First-principles data

Task: estimate the HISS result for the (100) surface plane of intermetallic TaV4Ga3 (Immm) (8.5 Å film).
Answer: theoretical electronic band gap 0.00 eV

Task: estimate the DFT (PBEsol) result for the (001) surface plane of intermetallic Pu2Pt (Pnma) (9.2 Å film).
Answer: theoretical electronic band gap 0.00 eV

Task: estimate the hybrid DFT (HSE06) result for alpha-AgGaO2 (R-3m).
Answer: theoretical electronic band gap 2.03 eV
Experiment gives it a band gap of 2.38 eV (α, delafossite).

Task: estimate the hybrid DFT (HSE06) result for the (100) surface plane of Cu8Si (copper silicide) (I4/mmm) (11.3 Å film).
Answer: theoretical electronic band gap 0.00 eV

Task: estimate the HSE12 result for RhPt2Ga2 (P-3m1).
Answer: theoretical electronic band gap 0.00 eV

Q: What does HISS give for the (11-20) surface plane of SrCuGe (strontium copper germanide) (P6_3/mmc) (6.2 Å film)?
A: The theoretical electronic band gap is 0.00 eV.

Task: estimate the DFT (r2SCAN) result for the (010) surface plane of Ag2 Nb3 Se6 Te1 (Amm2) (15.2 Å film).
Answer: theoretical electronic band gap 0.00 eV

Q: What does HSE06@PBE give for PbCdSe2 (lead cadmium selenide) (P6_3mc)?
A: The theoretical electronic band gap is 1.65 eV.

Task: estimate the HSE12s result for the (100) surface plane of intermetallic RuRhNi2 (I-4m2) (3.6 Å film).
Answer: theoretical electronic band gap 0.00 eV

Q: What does HSE12s give for a sheet of ZrSnSe4 (Cmc21) (1 layer)?
A: The theoretical electronic band gap is 1.45 eV.

Task: estimate the hybrid DFT (HSE06) result for the (110) surface of Ag3Cu (P4/mmm) (8.0 Å film).
Answer: theoretical electronic band gap 0.00 eV

Q: What does hybrid DFT (HSE06) give for BeZnS2 (beryllium zinc sulfide) (Cm)?
A: The theoretical electronic band gap is 3.83 eV.

Task: estimate the WC result for the (101) surface plane of Cs2 I4 Te1 (I4/mmm) (12.9 Å film).
Answer: theoretical electronic band gap 1.56 eV

Task: estimate the hybrid DFT (HSE06) result for a (010) film of Ca3PdCu (about 8 Å thick (on the ordered crystal's own axes), with Sr for the outermost Ca).
Answer: theoretical electronic band gap 0.00 eV

Task: estimate the DD-RSH-CAM result for Bi2LaAlO6 (R3).
Answer: theoretical electronic band gap 4.61 eV

Task: estimate the DFT (r2SCAN) result for the (11-20) surface of Sr2IrZn (R3m) (6.5 Å film).
Answer: theoretical electronic band gap 0.00 eV